WSTe [R3m], R3m order with 55% unlike pairs; HSE06+D3(BJ) (remark: doubtful: it includes the strain energy of another functional's geometry); energy relative to the R3m ordering with 40% unlike pairs: -5.248 meV per atom